DFT results

formula & space group & system & theory & remark & result \\
\hline
HfO$_2$ with the monoclinic P21/c structure, Ba acceptors on 6.25% of the cation sublattice, O-site vacancies (3.12%) providing charge compensation & - & clamped to the polar phase's (001) plane at 0% biaxial strain, in its own lowest orientation, one quasi-random Hf30Ba2O62 cell & r2SCAN+rVV10 & - & ρ 9.798 g/cm³; effective phonon frequency of the polar modes 321 cm^-1 \\
α-quartz SiO2 & P3221 & interstitial N, charge +1, C1 symmetry, local vibrational mode: the only one, mainly a stretch of O-N & RPBE at r2SCAN's lattice & its lab check passed, but had no case like this & vibrational frequency in the harmonic approximation 1534 cm^-1 \\
w-Al$_{0.67}$Sc$_{0.33}$N with Zn at 6.25% of the metal sites and charge-balancing vacancies at 2.08% of the N sites & - & stress-free, one quasi-random Al29Sc16Zn3N47 cell, uniform polarization reversal through the layered hexagonal structure & r2SCAN+rVV10 & - & half the switched polarization along c 106.2 μC/cm²; mean displacement of the anion sublattice relative to the cation sublattice 1.040 Å; path-averaged dynamical charge of the anion -3.03 e \\
SiN_ads → N_ads + Si_ads on Al$_3$Ta(110), Al-terminated & - & - & harmonic transition-state theory on optB88-vdW//rev-vdW-DF2 & the same calculation in rev-vdW-DF2 missed its lab check on barriers & base-10 logarithm of the forward reaction rate constant in s⁻¹ at 200 °C 3.4; base-10 logarithm of the forward reaction rate constant in s⁻¹ at 300 °C 5.0; base-10 logarithm of the forward reaction rate constant in s⁻¹ at 400 °C 6.2 \\
underdense amorphous InGaZnO$_4$ of density 4.75 g/cm³ & - & O atom (bonded to 1 In and 2 Zn; 3.90 Å from the defect) at interstitial H (charge -1; as H on metal; nearest metals Zn at 1.6 Å, In at 2.5 Å, Zn at 2.7 Å, Zn at 3.0 Å and In at 3.1 Å) & r²SCAN & such values missed their lab check; a learned potential made the glass; usually not the lowest form at this charge; includes a lasting rearrangement of the glass & C_Q (e²qQ/h) of ¹⁷O 5.69 MHz; asymmetry parameter of the nuclear quadrupole interaction 0.32 \\
Sr/Ti co-substituted wurtzite AlN with cation-site fractions of 25% Sr and 25% Ti & - & stress-free, one quasi-random Al24Sr12Ti12N48 cell & HSE06 & the same calculation in r2SCAN+rVV10 missed its lab check & kt² 7.4 % \\
cubic Y2O3 & Ia-3 & Al on Y's site next to Si on Y's site, charge -1, C1 symmetry, local vibrational mode: the 4th highest of 5 found about its light atoms, mostly of atoms other than the defect's Si and Al & r²SCAN & its lab check passed, but had no case like this; the structure may be metastable in r2SCAN; may lie within the host's longitudinal optical band & vibrational frequency in the harmonic approximation 641 cm^-1 \\
a single Co adatom on Ru(0001) & - & - & PBEsol & the same calculation in r2SCAN+rVV10 missed its lab check on barriers & adatom migration barrier for hopping in the most favorable direction 0.319 eV \\
anatase TiO$_2$ co-doped with 1 Sc and 1 V on Ti sites per 16 formula units & - & lowest arrangement found, stress-free, space group P1 & r2SCAN+rVV10 & not checked against measurements & normalized projection of the VBM onto O atoms 0.98; vanadium character of the conduction-band-edge states 0.53; titanium character of the conduction-band-edge states 0.32; oxygen character of the conduction-band-edge states 0.14 \\
amorphous InGaZnO_x (In/Ga/Zn molar ratio 5/1/6) & - & H atom (neighbours Ga at 1.78 Å (which has 4 O); nearest O at 1.94 and 2.50 Å) at interstitial H (charge 0; as H on metal; nearest metals Ga at 1.8 Å, Zn at 2.6 Å, Zn at 2.7 Å, Ga at 2.7 Å and In at 3.1 Å) & HSE06 on r2SCAN geometries & a learned potential made the glass; this form is never the stable one in HSE06 & integrated s spin density within the atom's PAW sphere 0.233 electrons \\
hydroxylated m-HfO$_2$(001) with 7.6 bridging OH groups per nm² & - & reaction O-H* + O-HfCl3* → (O)2HfCl2* + HCl (later ligand exchange; following O-H* + HfCl4 → O-HfCl3* + HCl; the grafted Hf is bonded to two O and one OH of the surface; one surface proton has also moved), 1.06 nm² cell & transition-state theory on ωB97M-V//r2SCAN+rVV10 & r2SCAN+rVV10 missed its lab check on barriers; may be largely strain; the products lie above the transition state; the saddle may be that of another motion & log10(k/s⁻¹) at 100 °C -6.8; log10(k/s⁻¹) at 200 °C -2.5; log10(k/s⁻¹) at 300 °C 0.4; log10(k/s⁻¹) at 400 °C 2.4 \\
isolated neutral Ne–Mn atom pair & - & lowest electronic state found, spin-unrestricted & scalar-relativistic r2SCAN & - & ⟨S²⟩ value at R = 0.9 Å 0.76; ⟨S²⟩ value at R = 1 Å 3.77; ⟨S²⟩ value at R = 1.1 Å 3.77; ⟨S²⟩ value at R = 1.2 Å 3.77; ⟨S²⟩ value at R = 1.3 Å 3.80; ⟨S²⟩ value at R = 1.4 Å 8.81 \\
SiH3I adsorbed on Si-terminated CoSi2(111) & - & - & optB88-vdW//rev-vdW-DF2 & the same calculation in rev-vdW-DF2 missed its lab check on binding energies & harmonic free energy of adsorption at 10 Pa and 200 °C 0.69 eV; harmonic free energy of adsorption at 10 Pa and 300 °C 0.92 eV; harmonic free energy of adsorption at 10 Pa and 400 °C 1.14 eV \\
ordered ZrSb$_{0.5}$P$_{0.5}$ & P6$_3$/mmc, no. 194 & r2SCAN structure & LAK & - & product of bulk resistivity and electron mean free path for current along a, with constant mean free path 35.2 ×10⁻¹⁶ Ω m²; ρ₀λ product along c (constant mean free path approximation) 46.8 ×10⁻¹⁶ Ω m²; ratio λ/⟨σ⟩ of mean free path to direction-averaged conductivity (constant λ) 38.4 ×10⁻¹⁶ Ω m² \\
amorphous HfO$_2$ film on amorphous Al$_2$O$_3$ & - & O atom (bonded to 3 Al at 1.84 to 1.92 Å and 1 Hf at 2.53 Å; 1.3 Å into the amorphous Al2O3 from the interface) in a stack & r2SCAN ΔSCF on HSE06 geometries & atoms' shifts narrowly missed their lab check; one small model of the interface; the band offset between the layers probably has the wrong sign & O 1s core-electron binding energy shift (ΔCEBE), with the a-HfO$_2$ interior average set to zero 0.86 eV \\
gas-phase dissociative ionization e⁻ + Hf(NH2)3(NMe2) → Hf(NH2)2(NMe2) + NH2⁺ + 2 e⁻ & - & - & PBE0-D3(BJ)//ωB97X-D3(BJ) & not checked against measurements & thermochemical onset at 0 K 15.50 eV \\
diamond cubic Si & Fd-3m & interstitial Mn, charge +2, spin 5/2, about Td symmetry, nucleus: Si with 4 Si at 2.36 to 2.43 Å and 1 Mn at 2.77 Å, 2.77 Å from the atom with the most spin, mean of 6 alike & PBEsol on HSE06 geometries & - & atomic spin population (Voronoi partitioning) 0.049 electrons \\
gallium(III) antimonide & - & point defect Sn$_\text{Ga}$, charge +1, no free-carrier scattering, 1e20 defects/cm³ & r2SCAN + T-matrix and Boltzmann transport & this method missed its lab check on dopants that give free carriers; the defect's scattering is probably a little low & reduction in lattice thermal conductivity at 300 K 20 %; Δ(1/κ) at 300 K 6.9 m K/kW \\
amorphous Al$_2$O$_3$ with a surface F density of 7.2 nm⁻² & - & reaction MoOCl4 → MoOCl3* + Cl*, 1.11 nm² cell, gas at 10 Pa & transition-state theory on optB88-vdW//r2SCAN+rVV10 & r2SCAN+rVV10 missed its lab check on sticking probabilities; includes a rearrangement of the surface; one patch of a glass that a learned potential made; the slab has a lower form; with estimated vibrations & log k (base 10, k in s⁻¹) for the surface reaction from the adsorbed state at 250 °C 5.9 \\
an O vacancy in amorphous In-Ga oxide (In:Ga = 1:5) & - & 180-atom sample no. 3 & DD-PBE0 + transition-state theory with r2SCAN prefactors & a learned potential made the glass; not checked against measurements; corrected for the glass's own relaxation & activation energy of the defect diffusion coefficient, charge +2, 100–400 °C 1.89 eV; log10 of the diffusion pre-exponential factor D$_0$ in cm²/s, charge state +2, 100 to 400 °C -1.4 \\
gaseous IrH(hfac)(NH2)(CO) & - & hfac: hexafluoroacetylacetonate & ωB97X-D3(BJ) & a species has a lower, rearranged form & net dipole moment 1.32 D \\
RP Sr$_3$Sn$_2$O$_7$ & - & stress-free, space group Cmc21, the ideal Ruddlesden-Popper cell's axes a ≤ b, single domain at 0 K and fixed strain & r2SCAN+rVV10 with PBEsol's Born charges and ε∞ & not checked against measurements & minimum eigenvalue of the total (electronic + ionic) dielectric tensor 12.5; second-largest eigenvalue of the total (electronic + ionic) dielectric tensor 14.9; largest principal component of the total (electronic + ionic) static dielectric tensor 20.2 \\
wz-GaN with a cation-site Gd concentration of 16.7% & - & (0001) film at -1% biaxial strain, one quasi-random Ga40Gd8N48 cell & r2SCAN+rVV10 & - & ρ 6.695 g/cm³; effective polar phonon frequency (⊥ c) 519 cm^-1; effective polar phonon frequency parallel to c 474 cm^-1 \\
the gas-phase dissociation SnMe2Et → SnMeEt + CH3 & - & - & ωB97M-V//ωB97X-D3(BJ) & not checked against measurements & D_0 1.68 eV \\